- BaY₄Au₅ (P4/mmm): r2SCAN unscreened plasma energy of free electrons 4.28 eV, least unscreened plasma energy over polarisations 2.45 eV, lowest plasmon 11.66 eV, plasmonic quality −ε1/ε2 at 633 nm 0.56, sunlight absorbed by an opaque piece 39 %, daylight through a 10 nm film 53 %
- laitakarite (Bi₄Se₂S): r2SCAN+rVV10 mean Bader basin volume (Bi) 29.6 Å³, mean Bader basin volume (Se) 32.2 Å³, mean Bader basin volume (S) 26.6 Å³
- Ti₆NSe₂ (C2/m): r2SCAN interband ε2 (0.5 eV) 67, interband ε2 (0.75 eV) 52, interband ε2 (1 eV) 40, interband ε2 (1.25 eV) 33, interband ε2 (1.5 eV) 30, interband ε2 (2 eV) 21
- Sr₂Ir₃CuSb₄ (P4̄m2): r2SCAN states at the Fermi level 0.46 per eV per atom